Computed values

formula; system; functional; remark; result
aqueous-phase Si–N bond cleavage by H2O in the silicon nitride model cluster Si(NH₂)(OH)₂-NHSiH₃; pure water, 3 explicit water molecules added, via the associative pathway; PBE0-D3(BJ)/SMD//B3LYP-D4; "this method missed its lab check; the change with temperature is unreliable; ωB97M-V's Si-N barriers are far below those from measured etch rates"; "log10 of the Eyring rate per bond in s⁻¹ (80 °C, in pure water) 4.9; log10 of the Eyring rate per bond in s⁻¹ (160 °C, in pure water) 4.9"
rupture of the Ge–H bond of the Ge model cluster Ge(GeH₃)F₂–H by HF(aq); 3 additional explicit H₂O, etchant at 1 mol L⁻¹, associative reaction path; PBE0-D3(BJ)/SMD//B3LYP-D4; "this method missed its lab check; the change with temperature is unreliable; ωB97M-V's barriers for Ge and SiGe are far above those from measured etch rates"; log10 of the Eyring rate per bond in s⁻¹ (80 °C, 1 mol/L of etchant) -4.7
the aqueous oxidation of the Ge-Si bond of GeH2(SiH3)-SiH3 (a cluster model of SiGe) by peracetic acid; 3 further explicit waters, etchant at 1 mol/L, one-step oxidation; PBE0-D3(BJ)/SMD//B3LYP-D4; "this method missed its lab check; the change with temperature is unreliable; ωB97M-V's barriers for Ge and SiGe are far above those from measured etch rates"; log10 of the Eyring rate per bond in s⁻¹ (80 °C, 1 mol/L of etchant) -3.2
Si–N bond cleavage in Si(NH₂)F₂-NHSiH₃ (silicon nitride cluster model) via acid hydrolysis with aqueous H₃O⁺; 3 additional explicit H₂O, etchant at 1 mol L⁻¹, associative reaction path; r2SCAN-D4/SMD//B3LYP-D4; "this method missed its lab check; the change with temperature is unreliable; probably overstates the barrier, as another protonated group would leave first; ωB97M-V's Si-N barriers are far below those from measured etch rates"; "log10 of the Eyring rate per bond in s⁻¹ (80 °C, 1 mol/L of etchant) 5.9; log10 of the Eyring rate per bond in s⁻¹ (160 °C, 1 mol/L of etchant) 5.7"
the aqueous cleavage of the Si-Si bond of SiF-Si under the dimer of a nine-atom cage cut from Si(100) and capped with H (a cluster model of silicon) by OH⁻; 3 further explicit waters, etchant at 1 mol/L, associative path; PBE0-D3(BJ)/SMD//B3LYP-D4; "this method missed its lab check; the change with temperature is unreliable"; log10 of the Eyring rate per bond in s⁻¹ (80 °C, 1 mol/L of etchant) 5.0
Si–N scission reaction between F⁻ and a water-solvated silicon nitride cluster (Si(NHSiH₃)₂(OH)-NHSiH₃); 3 additional explicit H₂O, etchant at 1 mol L⁻¹, associative reaction path; ωB97M-V/C-PCM//B3LYP-D4; "this method missed its lab check; the change with temperature is unreliable; ωB97M-V's Si-N barriers are far below those from measured etch rates"; log10 of the Eyring rate per bond in s⁻¹ (80 °C, 1 mol/L of etchant) 1.4
aqueous Ge–Ge bond scission in the Ge model cluster GeH(GeH₃)F–GeH₃ by HF; 3 additional explicit H₂O, etchant at 1 mol L⁻¹, associative reaction path; r2SCAN-D4/SMD//B3LYP-D4; "this method missed its lab check; the change with temperature is unreliable; ωB97M-V's barriers for Ge and SiGe are far above those from measured etch rates"; log10 of the Eyring rate per bond in s⁻¹ (80 °C, 1 mol/L of etchant) -9.1
aqueous-phase silicon–nitrogen bond hydrolysis assisted by NH₃ in silicon nitride modeled as the Si(NHSiH₃)₂F-NHSiH₃ cluster; 3 additional explicit H₂O, etchant at 1 mol L⁻¹, associative reaction path; ωB97M-V/C-PCM//B3LYP-D4; "this method missed its lab check; the change with temperature is unreliable; a lower path may exist; ωB97M-V's Si-N barriers are far below those from measured etch rates"; log10 of the Eyring rate per bond in s⁻¹ (80 °C, 1 mol/L of etchant) 2.7
aqueous cleavage of the Ga-O bond of Ga(OH)2(H2O)-OIn(OH)2(H2O) (a cluster model of an oxide of In, Ga, Zn or Sn, such as IGZO or ITO) by HF2⁻; pathway with the entering group first bound to the metal, at 1 M etchant with 3 more explicit waters; PBE0-D3(BJ)/SMD//B3LYP-D4; "this method missed its lab check; the change with temperature is unreliable; rough, as its top isn't a saddle; the metal has fewer neighbors than in many solids, so may react far more easily than its film; the metal may hold too few waters; ωB97M-V's barriers on metals are below measured ones; forms with a further bridge, which can be much lower, were left out"; log10 of the Eyring rate per bond in s⁻¹ (80 °C, 1 mol/L of etchant) 10.3
attack of OH⁻ on Si(OH)₃-CH₂SiH₃ (a cluster representing SiC or SiCO) with Si–C cleavage in water; 3 additional explicit H₂O, etchant at 1 mol L⁻¹, associative reaction path; DLPNO-CCSD(T)/CBS//B3LYP-D4 plus ωB97M-V/SMD solvation; "this method missed its lab check; the change with temperature is unreliable"; log10 of the Eyring rate per bond in s⁻¹ (80 °C, 1 mol/L of etchant) -2.2
H₃O⁺-assisted Si–N bond scission by HF in water at a corner SiH-NH unit of the silicon nitride cage cluster Si₄(NH)₆ with its remaining corners capped by H; 1 M pre-complexed etchant, +3 explicit H2O, associative route; ωB97M-V/C-PCM//B3LYP-D4; "this method missed its lab check; in ωB97M-V/SMD the path only runs downhill; the change with temperature is unreliable; ωB97M-V's Si-N barriers are far below those from measured etch rates"; log10 of the Eyring rate per bond in s⁻¹ (80 °C, 1 mol/L of preassociated etchant) 12.9
cleavage of the Ge–Si bond by aqueous H₂F₃⁻ in the GeH₂(SiH₃)-SiH₃ cluster model of SiGe; 1 M etchant, +3 explicit H2O, direct reaction, no adduct formed; LC-ωPBE-D3(BJ)/SMD//B3LYP-D4; "this method missed its lab check; the change with temperature is unreliable; ωB97M-V's barriers for Ge and SiGe are far above those from measured etch rates"; log10 of the Eyring rate per bond in s⁻¹ (80 °C, 1 mol/L of etchant) -15.4